DFT results

Crystal, Space group, Case, Functional, Remark, Formation energy [eV]
Au4SrSb, #216, "neutral O interstitial defect, 24-atom cell, from the pure elements", DFT (PBEsol), -, -1.1
Cu3Si, #12, "neutral C interstitial defect, 32-atom cell, Cu-rich", rev-vdW-DF2, doubtful: it includes the strain energy of another functional's geometry, 3.1
Al5CuTi6, #65, "neutral Ti vacancy (next to 6 Al, 2 Cu and 4 Ti), 36-atom cell, from the pure elements", PET-OMat-S (machine-learned potential), -, 2.0
NiLaGeN, #129, "neutral Ni-on-Ge antisite, 32-atom cell, from the pure elements", vdW-DF2, doubtful: it includes the strain energy of another functional's geometry, 0.4
InBPAs, #25, "neutral In vacancy, 32-atom cell, from the pure elements", DFT (PBEsol), -, -0.3
ordered AlP0.8Sb0.2, #8, "neutral P vacancy (site 3 of 4), 50-atom cell, from the pure elements", HSE06 hybrid DFT, -, 4.5
Sc3PtC, Imma, "neutral Sc vacancy (15-fold site), 30-atom cell, from the pure elements", HSE06 hybrid DFT, doubtful: it includes the strain energy of another functional's geometry, 3.7
Zn2MgCa5, #69, "neutral native Zn interstitial, 32-atom cell, from the pure elements", SG4, doubtful: it includes the strain energy of another functional's geometry, 0.2
SnW2NbS8, #156, "neutral S vacancy (site 4 of 8), 36-atom cell, from the pure elements", rVV10, -, 2.5
HgCd2Mg3Te6, #156, "neutral Cd-on-Hg antisite, 48-atom cell, from the pure elements", AM05, doubtful: it includes the strain energy of another functional's geometry, -0.5
NaLiSiH6, P312, "neutral Li vacancy, 72-atom cell, from the pure elements", MS2, doubtful: it includes the strain energy of another functional's geometry, 3.8
MnSb2O6, #162, "neutral Mn-on-Sb antisite, 27-atom cell, from the pure elements", DFT (PBEsol), -, -0.4
SnMo2WS8, #187, "neutral S vacancy (site 1 of 4), 48-atom cell, from the pure elements", r²SCAN+D3(BJ), -, 4.0
Al7Ag4Ca3, #2, "neutral Al vacancy (10-fold site), 28-atom cell, from the pure elements", r2SCAN meta-GGA, -, 1.3
SnGeSi, #164, "neutral Ge vacancy, 24-atom cell, from the pure elements", DFT (PBEsol), doubtful, -0.2
TaTlFr2O4, #44, "neutral Tl vacancy, 32-atom cell, from the pure elements", r2SCAN meta-GGA, -, 1.9